Simulation summary

## BaSi2 in P4332
optB88-vdW results
remark: doubtful: the k-points may have missed a band edge, or a crossing of bands
calculated highest occupied to lowest unoccupied eigenvalue gap: 0.036 eV

## tellurantimony (Sb2Te3), Pd_Sb, substitution level 1/14
r2SCAN+D3(BJ)-ATM+SOC results
calculated highest occupied to lowest unoccupied eigenvalue gap: 0.000 eV

## chalcopyrite CdSnAs2, In_Cd, x_In = 12.5%
PBEsol results
calculated highest occupied to lowest unoccupied eigenvalue gap: 0.000 eV

## Sn3Si4Ge7 in R3, neutral Si vacancy (site 1 of 2), 28-atom cell
revTPSS results
calculated highest occupied to lowest unoccupied eigenvalue gap: 0.000 eV

## In3P2As in No. 186, As_In× (next to 3 As and 1 P), 36-atom simulation cell
PBEsol results
calculated highest occupied to lowest unoccupied eigenvalue gap: 0.000 eV

## InGaBAs3 in No. 1, Zn_Ga (site 2 of 2), substitution level 1/4
LDA results
calculated highest occupied to lowest unoccupied eigenvalue gap: 0.000 eV

## In8P3As2Sb3 in No. 8, V_In× (site 3 of 8), 48-atom simulation cell
r2SCANh results
calculated highest occupied to lowest unoccupied eigenvalue gap: 0.000 eV
largest atomic spin magnetic moment: 0.121 μB

## Hf3TiS3Se5, Sb_Se (site 1 of 5) in a sheet, substitution level 1/15
PBEsol results
calculated highest occupied to lowest unoccupied eigenvalue gap: 0.000 eV

## vacancy-ordered double perovskite Rb2ZrCl6, Cl_i×, 36-atom simulation cell
RS-DDH results
calculated highest occupied to lowest unoccupied eigenvalue gap: 2.960 eV
total spin moment per cell: 1 μB
largest atomic spin magnetic moment: 0.466 μB

## B5N4P in No. 119, C_N (site 2 of 2), x_C = 25%
mBJ results
calculated highest occupied to lowest unoccupied eigenvalue gap: 0.000 eV

## In4P3Sb in No. 1, Pb_In (site 1 of 8), substitution level 1/16
MS1 results
remark: doubtful: the moment doesn't fit the electron count, so bands are partly filled on this k-mesh
calculated highest occupied to lowest unoccupied eigenvalue gap: 0.000 eV

## Cd6HgSeTe6 in No. 160, Sb_Te (site 4 of 6), substitution level 1/18
PBEsol results
calculated highest occupied to lowest unoccupied eigenvalue gap: 0.000 eV